KRb3Pd2H4 in Amm2 by MACE-MPA-0 (machine-learned potential) => lowest ω_opt(Γ) (< 0 if imaginary) 42.90 1/cm
Mg₆HfO₈ in Fm3̄m by r2SCAN+D3(BJ) => lowest ω_opt(Γ) (< 0 if imaginary) 155.6 1/cm, mean clamped-ion dielectric constant 3.152, n∞ (orientational average) 1.775, signed birefringence (nε − nω) 0.000
MgLa₃Y₂ in P4/mmm, uniaxial ε_[110] = +1.5%, ε⊥ = 0 by MACE-MPA-0 (machine-learned potential) => lowest ω_opt(Γ) (< 0 if imaginary) 48.92 1/cm
Ti₃NiRh₂ in P4/mmm by HSE06 => lowest ω_opt(Γ) (< 0 if imaginary) -112.1 1/cm